Computed values

With r2SCAN with spin–orbit coupling, we obtain for n-type conduction in MgZnS2 (space group Pmn21) a thermoelectric power at 600 K and a carrier density of 1e+18 cm⁻³ of -406 μV K⁻¹, a thermoelectric power at 600 K and a carrier density of 1e+19 cm⁻³ of -215 μV K⁻¹ and a thermoelectric power at 600 K and a carrier density of 1e+20 cm⁻³ of -72 μV K⁻¹. Calculations on p-type carriers in Ba2GeS4 (space group Pnma) with HSE06 with spin–orbit coupling yield a thermoelectric power at 600 K and a carrier density of 1e+18 cm⁻³ of 670 μV K⁻¹, a thermoelectric power at 600 K and a carrier density of 1e+19 cm⁻³ of 472 μV K⁻¹, a thermoelectric power at 600 K and a carrier density of 1e+20 cm⁻³ of 282 μV K⁻¹ and a thermoelectric power at 600 K and a carrier density of 1e+21 cm⁻³ of 124 μV K⁻¹. Calculations on n-type conduction in Ag2AlBO4 (space group I-4) with HSE06 with spin–orbit coupling yield a thermoelectric power at 600 K and a carrier density of 1e+18 cm⁻³ of -469 μV K⁻¹, a thermoelectric power at 600 K and a carrier density of 1e+19 cm⁻³ of -274 μV K⁻¹ and a thermoelectric power at 600 K and a carrier density of 1e+20 cm⁻³ of -107 μV K⁻¹. Calculations on n-type conduction in Ba2Hf3O8 (space group C2/m) with HSE06 with spin–orbit coupling yield a thermoelectric power at 600 K and a carrier density of 1e+18 cm⁻³ of -607 μV K⁻¹, a thermoelectric power at 600 K and a carrier density of 1e+19 cm⁻³ of -411 μV K⁻¹, a thermoelectric power at 600 K and a carrier density of 1e+20 cm⁻³ of -233 μV K⁻¹ and a thermoelectric power at 600 K and a carrier density of 1e+21 cm⁻³ of -104 μV K⁻¹.